Calculations on an O atom (bonded to 2 In and 2 Zn at 1.98 to 2.27 Å) in InGaZnO4 quenched into the amorphous state at 270 K ps⁻¹ (pristine, quenched model 5) with DFT-r2SCAN (remark: such values missed their lab check; a learned potential made the glass; the sign means little, as η is near 1) yield an oxygen-17 quadrupolar coupling C_Q of -1.19 MHz and an asymmetry parameter of the nuclear quadrupole interaction of 0.93.